{"formula": "(100) surface of Si₀.₅Ge₀.₅ in the 2×1 reconstruction with one Cl at each end of every dimer", "case": "etch step (*Ge)(*Si)GeCl2 + Cl2(g) → (*Si)GeCl3 + *GeCl (Cl2 breaking the Ge-Ge back bond; once the site has reacted with 1 Cl2), at the Ge that starts bonded to Cl at 2.18, Cl at 2.27, Si at 2.44 and Ge at 2.52 Å, whose 2.52 Å bond breaks, 1.22 nm² cell", "xc": "r2SCAN+rVV10", "remark": "includes the strain of a crowded layer; one random arrangement of the alloy", "ZPE correction to the activation energy from the adsorbed state [eV]": -0.01, "zero-point energy correction to the TS energy with respect to the isolated reactants [eV]": 0.01, "zero-point contribution to the adsorption energy of the reactant [eV]": 0.02, "zero-point vibrational energy (ZPVE) contribution to the reaction energy from isolated reactants to product [eV]": 0.04}
{"formula": "β-Si₃N₄(0001) substrate with reactive-site densities of 6.0 NH₂/nm² and 6.0 NH/nm²", "case": "reaction N-Hf(NEtMe)3* + NH3 + NH3 → N-Hf(NH2)(NEtMe)2* + HNEtMe + NH3 (co-reactant's ligand exchange; following N-H* + Hf(NEtMe)4 → N-Hf(NEtMe)3* + HNEtMe; the grafted Hf is bonded to one NH and one NH2 of the surface), surface supercell of 1.50 nm²", "xc": "r2SCAN+rVV10", "zero-point energy correction to the activation energy from the adsorbed state [eV]": -0.18, "ZPE correction to the transition state energy, referenced to the separated reactants [eV]": 0.03, "zero-point correction to the co-adsorption energy of both molecules before reaction [eV]": 0.21, "change in zero-point energy from the separated reactants to the separated products [eV]": 0.08}
{"formula": "Si(001) 2×1 surface without co-adsorbates", "case": "reaction C2H5* → H* + C2H4(g) (β-hydride elimination; the group's β H atom goes to a surface Si atom that is two bonds from its site) at the two atoms of one dimer (Si-C2H5 and Si-H), surface supercell of 2.36 nm²", "xc": "r2SCAN+rVV10", "zero-point correction to the activation barrier [eV]": -0.18}
{"formula": "a-SiO₂ with Si-CH₃ species at an areal density of 4.1 nm⁻²", "case": "etch step (*O)2Si(CH3)2 + HF(g) + HF(g) → (*O)2SiF(CH3) + CH4(g) + HF(g) (HF replacing CH3, with a second HF as the proton's relay), Si site with initial bond lengths Si-O 1.64, 1.65 Å and Si-C 1.84, 1.85 Å, breaking the 1.85 Å bond, 1.45 nm² cell", "xc": "r2SCAN+rVV10", "remark": "one patch of a glass that a learned potential made; one site of one small amorphous model", "ZPE correction to the activation energy from the adsorbed state [eV]": -0.10, "zero-point energy correction to the TS energy with respect to the isolated reactants [eV]": 0.06, "zero-point energy correction to the co-adsorption energy of the two reactant molecules [eV]": 0.16}
{"formula": "Ru(0001), with a quarter layer of O in hcp hollows (2×2)", "case": "reaction Pt(MeCp)Me3 → C9H15Pt* + H* (dissociative adsorption), 1.01 nm² cell", "xc": "r2SCAN+rVV10", "zero-point energy correction to the activation energy from the adsorbed state [eV]": -0.17, "ZPE correction to the transition state energy, referenced to the separated reactants [eV]": -0.18, "ZPE contribution to the adsorption energy of the precursor state before reaction [eV]": -0.01, "zero-point correction to ΔE_rxn, from the separated reactants to the product [eV]": -0.13}
{"formula": "bare monoclinic HfO2(-111)", "case": "etch step CCl4(g) → CCl3 (near the surface, with no covalent bond to it) + Cl (on 1 Hf), where the CCl3 is held as a cation (CCl4 breaking its C-Cl bond), 1.31 nm² cell", "xc": "r2SCAN+rVV10", "remark": "the saddle may be that of another motion", "zero-point correction to the activation barrier from the adsorbed state [eV]": -0.01, "ZPE correction to the transition-state energy (vs. separated reactants) [eV]": 0.02}
{"formula": "Re(0001) + 5.7 Cl nm⁻² (terrace)", "case": "etch step *ReCl2 + *Cl → ReCl3(g) (the Re is an adatom, and takes Cl from the terrace), cell area 1.05 nm²", "xc": "r2SCAN+rVV10", "zero-point correction to the activation barrier [eV]": -0.01}
{"formula": "clean Ge(001)-(2×1) surface, εxx = εyy = −1.5%", "case": "reaction SiH4(g) → SiH3* + H* (dissociative adsorption) at the two atoms of one dimer (bare Ge and bare Ge), surface supercell of 2.48 nm²", "xc": "r2SCAN+rVV10", "zero-point energy correction to the activation energy from the adsorbed state [eV]": -0.05, "ZPE correction to the transition state energy, referenced to the separated reactants [eV]": -0.02, "ZPE contribution to the adsorption energy of the precursor state before reaction [eV]": 0.03, "zero-point correction to ΔE_rxn, from the separated reactants to the product [eV]": 0.03}
{"formula": "pristine α-Al₂O₃(0001)", "case": "etch step (*Cl)2(*O)3AlCl → the surface without it + AlCl3(g) (AlCl3 leaving; once the site has reacted with 3 HCl), cell area 1.37 nm²", "xc": "r2SCAN+rVV10", "remark": "the saddle covers only part of the step", "zero-point correction to the activation barrier [eV]": -0.01}
{"formula": "Si(001)-(2×1)-H surface, one P atom located just below the surface reaction site", "case": "reaction SiCl2(g) + H* → SiHCl2* (insertion in a surface bond) at a surface Si atom, surface supercell of 2.36 nm²", "xc": "r2SCAN+rVV10", "remark": "its electronic state is in doubt; other bonds change too", "zero-point correction to the activation barrier, from the start of the path [eV]": -0.04, "ZPE correction to the transition state energy, referenced to the separated reactants [eV]": -0.01}